We ran HSE06 fit to orders on the barium cobalt oxide BaCoO$_{2}$ (P3$_{1}$21, no. 152) (transition: Néel) and found that its molecular-field Néel point (HSE06 fit to ordered spin states) is 265 K, its Weiss temperature θ from exchange constants fitted to HSE06 spin-configuration energies is -279 K, its spin-wave bandwidth (HSE06, total-energy mapping) is 46 meV and its magnon speed from a fit to HSE06 energies of magnetic configurations is 15.3 km/s. When the yttrium copper oxide Y$_{2}$Cu$_{2}$O$_{5}$ (Pna2$_{1}$, no. 33) (transition: Néel) is calculated with HSE06 fit to orders, the molecular-field Néel point (HSE06 fit to ordered spin states) is 47 K, the Weiss temperature θ from exchange constants fitted to HSE06 spin-configuration energies is 46 K, the spin-wave bandwidth (HSE06, total-energy mapping) is 47 meV and the magnon speed from a fit to HSE06 energies of magnetic configurations is 1.3 km/s. We ran HSE06 fit to orders on Ba$_{3}$FeSbO$_{7}$ (Cmcm, no. 63) (transition: Néel) and found that its molecular-field Néel point (HSE06 fit to ordered spin states) is 62 K, its Weiss temperature θ from exchange constants fitted to HSE06 spin-configuration energies is -117 K, its spin-wave bandwidth (HSE06, total-energy mapping) is 10 meV and its magnon speed from a fit to HSE06 energies of magnetic configurations is 5.9 km/s. When MnC6O2N6H8 (C2/m, No. 12) (transition: Néel) is calculated with HSE06 fit to orders, the molecular-field Néel point (HSE06 fit to ordered spin states) is 3 K, the Weiss temperature θ from exchange constants fitted to HSE06 spin-configuration energies is -4 K, the spin-wave bandwidth (HSE06, total-energy mapping) is 0.000 meV and the magnon speed from a fit to HSE06 energies of magnetic configurations is 0.4 km/s.